Crystal; Space group; System; Theory; Remark; Result
cubic OsAl; Pm-3m; freestanding 2.97 nm (110) film, 14 atomic layers; PBEsol + non-self-consistent spin-orbit coupling on rescaled r²SCAN geometries; -; g(EF), electronic density of states per atom at the Fermi level 0.680 states/(eV atom)
non-crystalline Ru48Al12N40; -; melt-quenched; GGA-PBEsol; "some light atoms bonded to each other; not fully relaxed; a learned potential made the glass"; total DOS per atom at the Fermi energy 0.58 states/(eV atom)
cubic platinum (Pt); Fm-3m; freestanding 0.68 nm (111) film, 3 atomic layers, with 7.5 F atoms/nm² adsorbed in an ordered layer on the top face; RPBE on rescaled PBEsol geometries; -; electronic density of states D(EF) per atom of the conducting material 1.83 states/(eV atom)
Cu2Al3; P-3m1; free-standing 0.48 nm diameter [10-10] nanowire, 9 atoms per repeat, as Al5Cu4; RPBE on rescaled r²SCAN geometries; partly reconstructed from the ideal cut; g(EF), electronic density of states per atom at the Fermi level 0.289 states/(eV atom)
cubic trivanadium silicide (V3Si); Pm-3n; randomly located silicon vacancy defects (V_Si), 6.2 per 100 lattice sites, or 25% of the Si sites, begun with parallel moments; LDA on PBEsol geometries; many defects may have changed form on relaxing; g(EF), electronic density of states per atom at the Fermi level 1.2 states/(eV atom)
orthorhombic titanium disilicide (TiSi2); Fddd; Al randomly substituted for Si, 2.9 per 100 lattice sites, or 4% of the Si sites; r²SCAN on PBEsol geometries; -; g(EF), electronic density of states per atom at the Fermi level 0.38 states/(eV atom)
CuAl; C2/m; randomly placed N atoms on Cu sites, 6.0 per 100 lattice sites, or 12% of the Cu sites; r²SCAN on PBEsol geometries; the lattice partly rebuilt itself on relaxing; g(EF), electronic density of states per atom at the Fermi level 0.23 states/(eV atom)
cubic cobalt monosilicide (CoSi); P2_13; carbon atoms inserted at random interstitial positions, 6.2 per 100 lattice sites, begun with parallel moments; GGA-PBEsol; "the interstitials may not be on their most stable site; a cell changed shape, which a film might not allow; not fully relaxed"; g(EF), electronic density of states per atom at the Fermi level 0.35 states/(eV atom)